P1 Te1 Y1 [Pnma, orthorhombic]
functional: DFT-r2SCAN
ΔHf: -1.30 eV/atom

Cr1 V5 W2 [I4/mmm, tetragonal]
functional: DFT-r2SCAN
ΔHf: -0.01 eV/atom